Relaxed structures from a DFT study of Y on Zr's site next to interstitial H in ZrO2 (P21/c)

They can include metastable forms and reference structures, such as a clean host or a free molecule. Learned potentials proposed many of the starting structures, and made any amorphous part.

A periodic cell (HO96YZr47), relaxed in HSE06:
145
Lattice="-4.2653 -10.3944 -5.2491 4.2653 -10.3944 5.2491 -11.1837 5.1972 5.2491" pbc="T T T"
Zr -3.333 -10.134 -3.712
O -4.932 -9.048 -2.74
O -4.449 -11.705 -2.52
O -4.471 -6.52 -2.522
O -2.599 -14.701 -1.828
O -7.754 -9.494 -1.845
O -2.599 -9.502 -1.825
O -2.635 -4.313 -1.751
Zr -6.059 -10.623 -1.525
Zr -6.058 -5.423 -1.531
Zr -3.8 -13.214 -1.09
Zr -8.977 -8.014 -1.109
Zr -3.825 -8.011 -1.094
O -2.08 -17.302 -0.796
O -7.256 -12.09 -0.782
O -2.091 -12.1 -0.805
O -12.384 -6.926 -0.814
O -7.31 -6.884 -0.797
O -2.101 -6.909 -0.797
O -5.376 -3.896 -0.186
O -0.223 -19.515 -0.114
O -5.366 -14.325 -0.11
O -0.224 -14.327 -0.129
O -5.392 -9.166 -0.121
O -10.544 -9.139 -0.126
O -0.217 -9.132 -0.129
O -10.531 -3.929 -0.124
O -0.247 -3.912 -0.108
O -4.998 -6.555 0.041
O -4.91 -11.672 0.109
O -10.082 -6.462 0.116
O -3.04 -13.89 0.785
O -8.221 -8.705 0.779
O -3.067 -8.671 0.803
O -13.346 -3.456 0.803
O -8.204 -3.494 0.79
O -3.111 -3.256 0.918
Zr -1.331 -17.965 1.095
Zr -6.496 -12.776 1.098
Zr -1.343 -12.769 1.081
Zr -11.643 -7.582 1.095
Zr -6.528 -7.606 1.087
Zr -1.327 -7.577 1.099
Zr -11.628 -2.367 1.098
Zr -6.492 -2.397 1.099
Zr -1.173 -2.323 1.093
H -3.486 -2.503 1.405
Zr -4.255 -15.373 1.524
Zr 0.897 -15.377 1.529
Zr -9.41 -10.186 1.527
Zr -4.256 -10.18 1.516
Zr 0.904 -10.164 1.516
Y -4.303 -5.082 1.543
Zr -9.405 -4.984 1.521
Zr 0.906 -4.993 1.539
Zr -4.25 0.243 1.521
O -2.541 -16.484 1.827
O -7.692 -11.284 1.834
O -2.535 -11.281 1.826
O -12.823 -6.072 1.816
O -7.703 -6.09 1.825
O -2.404 -6.067 1.836
O -7.68 -0.898 1.829
O -2.534 -0.916 1.825
O -5.828 -14.263 2.504
O -0.659 -14.242 2.475
O -10.971 -9.062 2.499
O -5.831 -9.095 2.496
O -0.671 -9.059 2.504
O -10.975 -3.858 2.496
O -0.649 -3.83 2.508
O -5.825 1.333 2.496
O -5.904 -3.826 2.566
O -5.372 -16.928 2.734
O -10.507 -11.731 2.744
O -5.362 -11.741 2.736
O -0.212 -11.717 2.734
O -10.511 -6.539 2.742
O -10.507 -1.335 2.741
O -5.325 -1.336 2.73
O -5.44 -6.605 2.773
O -0.14 -6.531 2.758
O -8.656 -14.717 3.441
O -3.496 -14.692 3.405
O -8.646 -9.503 3.42
O -3.504 -9.51 3.419
O 1.656 -9.502 3.414
O -8.674 -4.329 3.429
O -8.639 0.872 3.423
O -3.474 -4.291 3.512
Zr -6.933 -15.807 3.72
Zr -12.075 -10.609 3.722
Zr -6.932 -10.614 3.714
Zr -1.799 -10.602 3.723
Zr -12.071 -5.412 3.717
Zr -6.949 -5.416 3.731
Zr -1.783 -5.414 3.728
Zr -12.087 -0.221 3.732
Zr -6.92 -0.235 3.716
Zr -9.838 -13.206 4.149
Zr -4.691 -13.213 4.145
Zr 0.435 -13.167 4.086
Zr 0.465 -8.009 4.147
Zr -9.838 -2.816 4.143
Zr -9.82 2.37 4.133
Zr -9.841 -8.015 4.153
Zr -4.71 -8.028 4.157
Zr -4.707 -2.841 4.173
O -2.987 -6.918 4.443
O -8.121 -1.721 4.446
O -8.126 -12.1 4.456
O -2.983 -12.094 4.454
O 2.208 -12.107 4.45
O -8.141 -6.912 4.468
O -6.272 -9.135 5.135
O -1.113 -9.128 5.128
O -6.277 -3.948 5.163
O -5.796 -11.656 5.365
O -0.633 -11.656 5.365
O -10.941 -11.648 5.368
O -10.951 -6.457 5.366
O -5.807 -6.466 5.38
O -0.658 -6.463 5.368
O -10.948 -1.253 5.357
O -5.809 -1.267 5.368
O -10.895 3.966 5.359
O 1.226 -8.687 6.04
O -9.091 -3.474 6.048
O -9.103 1.722 6.045
O -9.096 -8.679 6.07
O -3.941 -8.691 6.052
O -3.959 -3.467 6.086
Zr -2.234 -7.572 6.339
Zr -7.372 -2.383 6.349
Zr -7.376 -7.577 6.354
Zr -5.131 -10.183 6.777
Zr -5.142 -4.982 6.783
O -8.565 -11.264 7.09
O -8.571 -6.076 7.074
O -3.426 -6.081 7.072
O -8.556 -0.876 7.069
O -6.701 -9.064 7.761
O -6.709 -3.857 7.765
O -6.248 -6.536 7.993
Zr -7.816 -5.404 8.963

A periodic cell (HO96YZr47, charge -2), relaxed in HSE06:
145
Lattice="-4.2653 -10.3944 -5.2491 4.2653 -10.3944 5.2491 -11.1837 5.1972 5.2491" pbc="T T T"
Zr -3.377 -10.178 -3.712
O -4.942 -9.054 -2.733
O -4.487 -11.727 -2.498
O -4.477 -6.534 -2.511
O -2.595 -4.296 -1.876
O -2.601 -14.69 -1.82
O -7.756 -9.495 -1.839
O -2.614 -9.508 -1.827
Zr -6.064 -10.631 -1.516
Zr -6.045 -5.416 -1.533
Zr -3.806 -13.213 -1.104
Zr -8.952 -8.011 -1.1
Zr -3.818 -8.02 -1.099
O -2.099 -17.305 -0.791
O -7.245 -12.081 -0.799
O -2.101 -12.098 -0.797
O -12.41 -6.894 -0.775
O -7.239 -6.893 -0.787
O -2.111 -6.902 -0.805
O -0.239 -19.536 -0.079
O -5.366 -14.332 -0.131
O -0.236 -14.324 -0.128
O -10.527 -9.116 -0.13
O -5.385 -9.133 -0.114
O -0.244 -9.129 -0.137
O -10.508 -3.931 -0.111
O -5.363 -3.93 -0.143
O -0.224 -3.929 -0.144
O -4.903 -11.654 0.119
O -10.064 -6.46 0.125
O -4.909 -6.459 0.098
O -3.007 -3.536 0.689
O -3.047 -13.887 0.789
O -8.198 -8.677 0.794
O -3.049 -8.698 0.779
O -13.362 -3.486 0.818
O -8.173 -3.509 0.774
Zr -1.345 -17.979 1.1
Zr -6.5 -12.76 1.077
Zr -1.342 -12.775 1.086
Zr -11.637 -7.57 1.092
Zr -6.483 -7.564 1.106
Zr -1.335 -7.582 1.084
Zr -11.636 -2.393 1.097
Zr -6.48 -2.375 1.097
Zr -1.346 -2.384 1.089
Zr -4.255 -15.375 1.524
Zr 0.893 -15.386 1.509
Zr -9.4 -10.174 1.516
Zr -4.254 -10.173 1.527
Zr 0.894 -10.166 1.521
Zr -9.367 -4.976 1.546
Zr -4.221 -4.965 1.499
Zr 0.909 -4.975 1.518
Zr -4.257 0.205 1.531
O -2.532 -16.479 1.826
O -7.676 -11.259 1.827
O -2.546 -11.293 1.827
O -12.85 -6.097 1.837
O -2.542 -6.121 1.822
O -7.704 -0.923 1.846
O -2.547 -0.903 1.825
O -7.665 -6.087 1.854
O -5.809 -14.255 2.501
O -0.667 -14.26 2.487
O -10.969 -9.054 2.493
O -5.822 -9.06 2.509
O -0.684 -9.056 2.494
O -10.972 -3.875 2.5
O -5.807 -3.881 2.455
O -0.623 -3.856 2.477
O -5.817 1.329 2.498
O -5.356 -11.725 2.75
O -0.223 -11.729 2.731
O -5.315 -6.555 2.699
O -10.516 -6.526 2.736
O -0.213 -6.53 2.742
O -5.377 -1.357 2.741
O -10.519 -1.349 2.741
O -5.292 -16.927 2.758
O -10.493 -11.707 2.754
O -3.28 -4.12 3.213
O -3.475 -14.686 3.405
O -8.639 -9.496 3.413
O -3.479 -9.493 3.4
O 1.623 -9.521 3.435
O -8.625 -4.271 3.408
O -8.625 0.92 3.387
O -8.61 -14.676 3.486
Zr -6.937 -15.812 3.724
Zr -12.079 -10.61 3.726
Zr -6.937 -10.627 3.725
Zr -1.784 -10.615 3.714
Zr -12.08 -5.414 3.716
Zr -1.786 -5.404 3.693
Zr -12.08 -0.225 3.708
Zr -6.924 -0.239 3.732
Zr -6.822 -5.377 3.759
Zr -4.693 -13.217 4.149
Zr 0.467 -13.216 4.121
Zr -9.824 -7.999 4.136
Zr -4.707 -8.019 4.15
Zr 0.455 -8.016 4.149
Zr -9.844 2.369 4.14
Zr -9.844 -13.237 4.151
Zr -4.706 -2.95 4.184
Zr -9.821 -2.819 4.155
H -4.928 -4.893 4.368
O -8.134 -12.095 4.466
O -2.985 -12.087 4.459
O 2.156 -12.091 4.453
O -8.177 -6.87 4.46
O -3.01 -6.851 4.463
O -8.199 -1.619 4.496
O -6.264 -9.188 5.128
O -1.104 -9.146 5.115
O -6.544 -3.783 5.147
O -5.9 -6.63 5.338
O -10.965 -11.663 5.37
O -5.791 -11.687 5.373
O -0.647 -11.667 5.363
O -10.965 -6.454 5.363
O -0.648 -6.469 5.367
O -10.979 -1.249 5.366
O -5.819 -1.238 5.375
O -10.964 3.93 5.389
O -9.102 -8.71 6.019
O -3.913 -8.718 6.01
O 1.207 -8.69 6.049
O -3.917 -3.401 6.026
O -9.078 1.7 6.036
O -9.156 -3.435 6.083
Zr -2.21 -7.576 6.348
Zr -7.418 -7.596 6.351
Zr -7.378 -2.369 6.383
Y -5.163 -5.025 6.716
Zr -5.13 -10.181 6.765
O -8.579 -11.298 7.073
O -8.596 -6.077 7.078
O -3.337 -6.149 7.132
O -8.589 -0.866 7.114
O -6.707 -9.101 7.736
O -6.789 -3.816 7.847
O -6.328 -6.595 8.031
Zr -7.818 -5.405 8.977

A periodic cell (HO96YZr47), relaxed in DD-r2SCAN (20.6% exact exchange):
145
Lattice="-4.2734 -10.3983 -5.2344 4.2734 -10.3983 5.2344 -11.1317 5.1992 5.2344" pbc="T T T"
Zr -3.342 -10.145 -3.7
O -4.938 -9.051 -2.724
O -4.44 -11.713 -2.515
O -4.462 -6.528 -2.519
O -2.62 -14.734 -1.798
O -7.76 -9.522 -1.816
O -2.62 -9.535 -1.795
O -2.654 -4.341 -1.721
Zr -6.048 -10.621 -1.519
Zr -6.046 -5.42 -1.524
Zr -3.797 -13.214 -1.084
Zr -8.96 -8.012 -1.102
Zr -3.82 -8.011 -1.09
O -2.06 -17.336 -0.813
O -7.223 -12.122 -0.8
O -2.071 -12.132 -0.822
O -12.335 -6.955 -0.831
O -7.276 -6.912 -0.814
O -2.079 -6.941 -0.816
O -5.371 -3.898 -0.173
O -0.232 -19.527 -0.105
O -5.361 -14.333 -0.102
O -0.233 -14.335 -0.118
O -5.386 -9.171 -0.112
O -10.524 -9.146 -0.116
O -0.227 -9.139 -0.118
O -10.511 -3.934 -0.114
O -0.253 -3.919 -0.1
O -4.978 -6.554 0.037
O -4.892 -11.673 0.105
O -10.048 -6.463 0.113
O -3.049 -13.87 0.808
O -8.216 -8.681 0.803
O -3.076 -8.646 0.828
O -8.199 -3.47 0.812
O -13.327 -3.432 0.827
O -3.114 -3.24 0.939
Zr -1.324 -17.978 1.095
Zr -6.475 -12.786 1.097
Zr -1.335 -12.78 1.081
Zr -11.606 -7.591 1.095
Zr -6.504 -7.613 1.087
Zr -1.321 -7.585 1.1
Zr -11.592 -2.375 1.098
Zr -6.472 -2.404 1.097
Zr -1.169 -2.33 1.094
H -3.497 -2.494 1.42
Zr -4.24 -15.384 1.522
Zr 0.897 -15.389 1.527
Zr -9.38 -10.195 1.525
Zr -4.241 -10.19 1.515
Zr 0.904 -10.174 1.515
Y -4.283 -5.087 1.537
Zr -9.375 -4.992 1.519
Zr 0.906 -5 1.535
Zr -4.236 0.239 1.52
O -2.51 -16.465 1.803
O -7.647 -11.263 1.809
O -2.505 -11.261 1.801
O -7.657 -6.067 1.801
O -12.762 -6.049 1.791
O -2.366 -6.034 1.804
O -7.634 -0.873 1.805
O -2.503 -0.89 1.802
O -5.811 -14.266 2.506
O -0.657 -14.248 2.479
O -10.94 -9.063 2.502
O -5.814 -9.097 2.498
O -0.669 -9.061 2.506
O -10.943 -3.858 2.499
O -0.646 -3.829 2.511
O -5.809 1.335 2.498
O -5.884 -3.825 2.566
O -5.341 -16.937 2.723
O -10.462 -11.739 2.733
O -5.331 -11.748 2.724
O -0.195 -11.726 2.721
O -10.465 -6.545 2.731
O -0.125 -6.539 2.747
O -10.462 -1.339 2.729
O -5.292 -1.342 2.718
O -5.41 -6.612 2.762
O -3.493 -14.723 3.42
O -8.629 -9.534 3.437
O -3.501 -9.541 3.434
O 1.644 -9.534 3.429
O -8.655 -4.356 3.445
O -8.622 0.845 3.438
O -8.639 -14.749 3.457
O -3.471 -4.321 3.527
Zr -6.901 -15.808 3.713
Zr -12.028 -10.609 3.715
Zr -6.899 -10.614 3.707
Zr -1.779 -10.602 3.715
Zr -12.022 -5.41 3.71
Zr -6.915 -5.414 3.723
Zr -1.764 -5.41 3.718
Zr -12.038 -0.217 3.725
Zr -6.887 -0.231 3.708
Zr -9.798 -13.207 4.14
Zr -4.665 -13.213 4.136
Zr 0.448 -13.17 4.078
Zr -9.801 -8.014 4.144
Zr -4.683 -8.027 4.147
Zr 0.477 -8.008 4.138
Zr -9.798 -2.813 4.134
Zr -9.779 2.375 4.123
Zr -4.683 -2.838 4.165
O -8.07 -12.133 4.424
O -2.942 -12.124 4.422
O 2.231 -12.138 4.422
O -8.084 -6.941 4.437
O -2.944 -6.947 4.409
O -8.065 -1.748 4.415
O -6.244 -9.142 5.129
O -1.099 -9.134 5.124
O -6.249 -3.953 5.157
O -10.884 -11.651 5.349
O -5.754 -11.659 5.346
O -0.605 -11.658 5.346
O -10.894 -6.458 5.348
O -0.629 -6.464 5.349
O -10.889 -1.253 5.339
O -5.767 -1.266 5.349
O -10.842 3.967 5.341
O -5.765 -6.467 5.361
O 1.225 -8.665 6.047
O -9.067 -8.657 6.079
O -3.927 -8.668 6.06
O -9.062 -3.451 6.056
O -3.945 -3.443 6.095
O -9.075 1.748 6.053
Zr -7.331 -7.587 6.339
Zr -2.204 -7.58 6.323
Zr -7.329 -2.39 6.335
Zr -5.094 -10.193 6.76
Zr -5.105 -4.99 6.766
O -8.503 -6.054 7.036
O -3.373 -6.058 7.032
O -8.488 -0.851 7.029
O -8.498 -11.244 7.052
O -6.661 -9.067 7.748
O -6.67 -3.858 7.752
O -6.195 -6.542 7.968
Zr -7.76 -5.402 8.942

A periodic cell (HO96YZr47, charge -2), relaxed in DD-r2SCAN (20.6% exact exchange):
145
Lattice="-4.2734 -10.3983 -5.2344 4.2734 -10.3983 5.2344 -11.1317 5.1992 5.2344" pbc="T T T"
Zr -3.383 -10.186 -3.697
O -4.947 -9.056 -2.714
O -4.477 -11.732 -2.491
O -4.467 -6.538 -2.505
O -2.62 -14.723 -1.786
O -7.758 -9.52 -1.81
O -2.632 -9.537 -1.795
O -2.613 -4.323 -1.846
Zr -6.052 -10.629 -1.506
Zr -6.032 -5.412 -1.524
Zr -3.801 -13.212 -1.096
Zr -8.932 -8.009 -1.091
Zr -3.813 -8.018 -1.091
O -2.078 -17.338 -0.806
O -7.215 -12.102 -0.804
O -2.079 -12.127 -0.812
O -12.358 -6.922 -0.789
O -7.204 -6.92 -0.8
O -2.09 -6.93 -0.82
O -0.245 -19.546 -0.067
O -5.36 -14.337 -0.119
O -0.245 -14.332 -0.117
O -10.504 -9.122 -0.117
O -5.377 -9.138 -0.101
O -0.25 -9.135 -0.125
O -10.485 -3.934 -0.1
O -5.357 -3.933 -0.132
O -0.231 -3.932 -0.133
O -4.881 -11.655 0.118
O -10.027 -6.459 0.124
O -4.887 -6.459 0.098
O -3.011 -3.515 0.703
O -3.054 -13.866 0.814
O -8.188 -8.655 0.819
O -3.054 -8.677 0.802
O -13.34 -3.459 0.845
O -8.163 -3.486 0.797
Zr -1.337 -17.991 1.103
Zr -6.476 -12.768 1.082
Zr -1.333 -12.784 1.088
Zr -11.598 -7.578 1.094
Zr -6.459 -7.57 1.11
Zr -1.326 -7.59 1.086
Zr -11.598 -2.398 1.099
Zr -6.454 -2.382 1.1
Zr -1.337 -2.39 1.091
Zr -4.239 -15.385 1.524
Zr 0.895 -15.396 1.509
Zr -9.368 -10.184 1.518
Zr -4.238 -10.18 1.528
Zr 0.898 -10.174 1.521
Zr -9.336 -4.982 1.546
Zr -4.203 -4.968 1.498
Zr 0.911 -4.982 1.518
Zr -4.241 0.201 1.532
O -2.501 -16.46 1.804
O -2.514 -11.271 1.805
O -7.628 -11.236 1.809
O -12.789 -6.073 1.814
O -7.619 -6.065 1.834
O -2.511 -6.101 1.8
O -7.656 -0.9 1.826
O -2.518 -0.883 1.807
O -5.789 -14.257 2.506
O -0.664 -14.263 2.491
O -10.936 -9.054 2.498
O -5.802 -9.059 2.515
O -0.679 -9.056 2.499
O -10.938 -3.873 2.504
O -5.785 -3.88 2.462
O -0.614 -3.854 2.48
O -5.798 1.333 2.503
O -5.26 -16.937 2.749
O -10.445 -11.713 2.747
O -5.323 -11.73 2.741
O -0.204 -11.734 2.721
O -5.282 -6.555 2.695
O -10.469 -6.53 2.727
O -0.193 -6.534 2.732
O -10.47 -1.351 2.733
O -5.342 -1.359 2.734
O -3.256 -4.122 3.211
O -3.469 -14.715 3.421
O -8.62 -9.525 3.432
O -3.472 -9.518 3.416
O -8.604 -4.295 3.423
O -8.603 0.899 3.402
O -8.594 -14.709 3.507
O 1.614 -9.549 3.45
Zr -6.902 -15.812 3.718
Zr -12.029 -10.607 3.722
Zr -6.902 -10.624 3.722
Zr -1.763 -10.613 3.709
Zr -12.03 -5.41 3.71
Zr -1.762 -5.399 3.685
Zr -12.031 -0.22 3.703
Zr -6.887 -0.233 3.727
Zr -6.79 -5.377 3.756
Zr -9.802 -13.235 4.145
Zr -4.664 -13.216 4.142
Zr 0.481 -13.215 4.112
Zr -9.784 -7.997 4.129
Zr -4.679 -8.015 4.144
Zr 0.469 -8.014 4.141
Zr -9.78 -2.814 4.149
Zr -9.801 2.376 4.134
Zr -4.675 -2.945 4.181
O -8.076 -12.125 4.437
O -2.941 -12.115 4.431
O 2.186 -12.119 4.423
O -8.121 -6.896 4.43
O -2.971 -6.869 4.436
H -4.889 -4.885 4.377
O -8.146 -1.639 4.471
O -6.236 -9.19 5.127
O -1.09 -9.149 5.112
O -6.517 -3.79 5.144
O -0.616 -11.669 5.347
O -5.86 -6.631 5.327
O -10.905 -6.454 5.346
O -10.92 -1.247 5.349
O -10.906 -11.666 5.355
O -5.747 -11.687 5.357
O -0.617 -6.469 5.35
O -5.775 -1.238 5.359
O -10.905 3.933 5.374
O -9.075 -8.684 6.031
O -3.894 -8.697 6.019
O -3.905 -3.374 6.04
O -9.047 1.727 6.046
O 1.21 -8.67 6.056
O -9.126 -3.409 6.094
Zr -7.369 -7.604 6.341
Zr -2.178 -7.581 6.336
Zr -7.335 -2.372 6.373
Y -5.126 -5.028 6.702
Zr -5.09 -10.189 6.752
O -8.508 -11.275 7.035
O -8.524 -6.053 7.04
O -3.28 -6.12 7.095
O -8.517 -0.837 7.078
O -6.665 -9.102 7.726
O -6.746 -3.812 7.835
O -6.273 -6.6 8.01
Zr -7.76 -5.402 8.958

A periodic cell (HO96YZr47), relaxed in r2SCAN:
145
Lattice="-4.2817 -10.4501 -5.2588 4.2817 -10.4501 5.2588 -11.1779 5.2251 5.2588" pbc="T T T"
Zr -3.35 -10.191 -3.719
O -4.955 -9.095 -2.737
O -4.448 -11.772 -2.525
O -4.471 -6.56 -2.529
O -2.627 -14.81 -1.802
O -7.785 -9.573 -1.82
O -2.626 -9.584 -1.8
O -2.66 -4.364 -1.726
Zr -6.066 -10.68 -1.524
Zr -6.064 -5.451 -1.529
Zr -3.811 -13.285 -1.091
Zr -8.992 -8.057 -1.11
Zr -3.834 -8.054 -1.097
O -2.067 -17.425 -0.821
O -7.247 -12.186 -0.808
O -2.077 -12.195 -0.83
O -12.378 -6.992 -0.839
O -2.086 -6.978 -0.824
O -7.3 -6.95 -0.823
O -5.393 -3.92 -0.174
O -0.236 -19.624 -0.106
O -5.383 -14.406 -0.103
O -0.237 -14.408 -0.12
O -10.564 -9.193 -0.118
O -5.409 -9.217 -0.114
O -0.231 -9.185 -0.12
O -10.552 -3.954 -0.116
O -0.258 -3.939 -0.101
O -4.992 -6.586 0.04
O -4.906 -11.731 0.107
O -10.08 -6.494 0.114
O -3.061 -13.936 0.816
O -8.246 -8.722 0.811
O -3.087 -8.687 0.835
O -8.23 -3.484 0.82
O -13.375 -3.447 0.835
O -3.126 -3.256 0.946
Zr -1.328 -18.063 1.103
Zr -6.497 -12.846 1.104
Zr -1.339 -12.839 1.089
Zr -11.647 -7.625 1.103
Zr -6.527 -7.647 1.094
Zr -1.325 -7.619 1.107
Zr -11.632 -2.381 1.106
Zr -6.495 -2.411 1.105
Zr -1.171 -2.338 1.102
H -3.511 -2.5 1.425
Zr -4.259 -15.457 1.527
Zr 0.897 -15.461 1.532
Zr -9.417 -10.241 1.53
Zr -4.259 -10.236 1.52
Zr 0.903 -10.221 1.52
Y -4.303 -5.108 1.544
Zr -9.413 -5.012 1.524
Zr 0.905 -5.021 1.541
Zr -4.254 0.244 1.525
O -2.522 -16.544 1.807
O -7.677 -11.316 1.813
O -2.516 -11.314 1.805
O -12.81 -6.077 1.796
O -7.685 -6.094 1.805
O -2.379 -6.061 1.809
O -7.664 -0.875 1.809
O -2.512 -0.891 1.806
O -5.839 -14.337 2.517
O -0.666 -14.319 2.49
O -10.985 -9.107 2.512
O -5.84 -9.141 2.509
O -0.678 -9.106 2.517
O -10.988 -3.876 2.509
O -0.656 -3.848 2.522
O -5.836 1.342 2.508
O -5.912 -3.844 2.576
O -5.36 -17.022 2.737
O -10.499 -11.798 2.747
O -5.35 -11.807 2.738
O -0.196 -11.785 2.735
O -10.502 -6.578 2.744
O -10.499 -1.346 2.743
O -5.312 -1.349 2.732
O -5.428 -6.644 2.776
O -0.126 -6.573 2.76
O -3.51 -14.8 3.441
O 1.646 -9.584 3.45
O -8.674 -14.825 3.477
O -8.664 -9.584 3.457
O -3.517 -9.591 3.454
O -8.69 -4.38 3.465
O -3.489 -4.346 3.548
O -8.656 0.847 3.458
Zr -6.928 -15.891 3.732
Zr -12.074 -10.666 3.734
Zr -6.926 -10.671 3.727
Zr -1.788 -10.66 3.734
Zr -12.068 -5.442 3.73
Zr -6.943 -5.445 3.743
Zr -1.774 -5.442 3.738
Zr -12.085 -0.223 3.745
Zr -6.914 -0.237 3.728
Zr 0.443 -13.24 4.096
Zr -9.821 2.382 4.141
Zr -9.84 -13.278 4.157
Zr -4.69 -13.284 4.153
Zr -9.843 -8.058 4.161
Zr -4.707 -8.072 4.164
Zr 0.471 -8.052 4.156
Zr -4.707 -2.857 4.182
Zr -9.84 -2.832 4.151
O -8.104 -12.196 4.44
O -2.959 -12.187 4.438
O 2.233 -12.2 4.438
O -2.961 -6.984 4.425
O -8.099 -1.759 4.431
O -8.119 -6.978 4.453
O -1.113 -9.181 5.146
O -6.276 -9.188 5.152
O -6.281 -3.973 5.18
O -10.926 -11.708 5.375
O -5.778 -11.716 5.373
O -0.612 -11.716 5.372
O -10.936 -6.49 5.374
O -5.789 -6.498 5.387
O -0.635 -6.495 5.375
O -10.932 -1.259 5.365
O -5.79 -1.272 5.375
O -10.883 3.988 5.366
O -9.107 -8.698 6.11
O -3.949 -8.708 6.092
O 1.222 -8.705 6.08
O -9.102 -3.465 6.089
O -3.967 -3.458 6.127
O -9.114 1.759 6.086
Zr -7.363 -7.62 6.37
Zr -2.218 -7.613 6.355
Zr -7.361 -2.397 6.367
Zr -5.123 -10.239 6.79
Zr -5.133 -5.011 6.796
O -8.537 -11.298 7.081
O -8.542 -6.082 7.064
O -3.394 -6.086 7.061
O -8.528 -0.853 7.058
O -6.698 -9.111 7.783
O -6.707 -3.876 7.787
O -6.223 -6.576 8.006
Zr -7.798 -5.434 8.986

A periodic cell (HO96YZr47, charge -2), relaxed in r2SCAN:
145
Lattice="-4.2817 -10.4501 -5.2588 4.2817 -10.4501 5.2588 -11.1779 5.2251 5.2588" pbc="T T T"
Zr -3.391 -10.232 -3.716
O -4.965 -9.1 -2.727
O -4.486 -11.791 -2.502
O -4.477 -6.571 -2.516
O -2.628 -14.8 -1.79
O -7.784 -9.572 -1.813
O -2.639 -9.588 -1.798
O -2.622 -4.349 -1.848
Zr -6.069 -10.687 -1.51
Zr -6.05 -5.444 -1.529
Zr -3.815 -13.282 -1.103
Zr -8.964 -8.053 -1.098
Zr -3.827 -8.063 -1.098
O -2.084 -17.427 -0.815
O -7.238 -12.168 -0.813
O -2.085 -12.191 -0.82
O -12.4 -6.96 -0.798
O -7.228 -6.958 -0.808
O -2.095 -6.969 -0.83
O -0.25 -19.643 -0.069
O -5.382 -14.41 -0.121
O -0.249 -14.404 -0.119
O -10.545 -9.169 -0.119
O -5.4 -9.184 -0.103
O -0.254 -9.181 -0.127
O -10.526 -3.954 -0.102
O -5.379 -3.953 -0.133
O -0.236 -3.952 -0.135
O -4.895 -11.713 0.12
O -10.06 -6.49 0.125
O -4.901 -6.491 0.1
O -3.024 -3.526 0.713
O -3.066 -13.932 0.823
O -8.219 -8.695 0.828
O -3.066 -8.717 0.81
O -8.193 -3.5 0.806
O -13.388 -3.473 0.853
Zr -1.341 -18.076 1.11
Zr -6.498 -12.828 1.089
Zr -1.337 -12.843 1.095
Zr -11.638 -7.611 1.102
Zr -6.481 -7.603 1.117
Zr -1.329 -7.623 1.093
Zr -11.638 -2.406 1.107
Zr -6.476 -2.389 1.107
Zr -1.34 -2.396 1.098
Zr -4.258 -15.457 1.529
Zr 0.893 -15.469 1.515
Zr -9.405 -10.229 1.523
Zr -4.257 -10.226 1.533
Zr 0.897 -10.22 1.526
Zr -4.222 -4.988 1.502
Zr 0.91 -5.002 1.522
Zr -4.26 0.206 1.537
Zr -9.374 -5.002 1.551
O -2.513 -16.539 1.808
O -7.657 -11.289 1.812
O -2.525 -11.324 1.808
O -12.836 -6.1 1.818
O -7.649 -6.092 1.838
O -2.521 -6.127 1.802
O -7.685 -0.901 1.829
O -2.529 -0.885 1.811
O -5.817 -14.328 2.517
O -0.673 -14.333 2.502
O -10.981 -9.099 2.509
O -5.829 -9.102 2.526
O -0.689 -9.101 2.51
O -10.984 -3.891 2.514
O -5.812 -3.899 2.474
O -0.623 -3.872 2.489
O -5.825 1.34 2.514
O -0.205 -11.793 2.735
O -10.506 -6.563 2.741
O -5.3 -6.587 2.71
O -0.194 -6.567 2.745
O -10.508 -1.358 2.746
O -5.361 -1.368 2.749
O -5.279 -17.022 2.762
O -10.482 -11.772 2.76
O -5.342 -11.789 2.755
O -3.274 -4.15 3.233
O -3.486 -14.793 3.442
O -3.489 -9.569 3.437
O -8.639 -4.32 3.444
O -8.639 0.9 3.422
O -8.63 -14.786 3.526
O -8.655 -9.576 3.453
O 1.616 -9.599 3.471
Zr -6.929 -15.895 3.737
Zr -12.075 -10.665 3.741
Zr -6.93 -10.682 3.741
Zr -1.772 -10.671 3.728
Zr -12.076 -5.442 3.729
Zr -1.771 -5.432 3.704
Zr -12.076 -0.226 3.722
Zr -6.914 -0.239 3.746
Zr -6.817 -5.407 3.775
Zr 0.475 -13.286 4.129
Zr -9.825 -8.041 4.146
Zr -9.845 -13.305 4.163
Zr -4.688 -13.286 4.159
Zr -4.703 -8.06 4.162
Zr 0.463 -8.059 4.158
Zr -4.699 -2.963 4.201
Zr -9.821 -2.833 4.166
Zr -9.843 2.382 4.151
O -2.957 -12.179 4.447
O 2.188 -12.182 4.437
O -8.153 -6.934 4.445
H -4.915 -4.91 4.402
O -8.11 -12.189 4.452
O -2.987 -6.906 4.452
O -8.179 -1.651 4.486
O -6.268 -9.237 5.149
O -1.103 -9.196 5.135
O -6.552 -3.81 5.169
O -10.948 -11.723 5.381
O -5.77 -11.745 5.383
O -0.622 -11.726 5.373
O -5.882 -6.664 5.355
O -10.947 -6.485 5.372
O -0.622 -6.5 5.376
O -10.963 -1.252 5.375
O -5.799 -1.244 5.385
O -10.947 3.955 5.399
O -9.116 -8.723 6.064
O -3.916 -8.737 6.051
O 1.206 -8.711 6.09
O -9.167 -3.423 6.126
O -3.928 -3.389 6.073
O -9.087 1.739 6.079
Zr -7.403 -7.637 6.373
Zr -2.192 -7.614 6.368
Zr -7.366 -2.38 6.405
Y -5.157 -5.049 6.734
Zr -5.118 -10.235 6.781
O -8.547 -11.327 7.062
O -8.561 -6.077 7.068
O -3.302 -6.145 7.122
O -8.556 -0.838 7.105
O -6.702 -9.146 7.761
O -6.784 -3.831 7.87
O -6.3 -6.632 8.048
Zr -7.797 -5.432 9.002
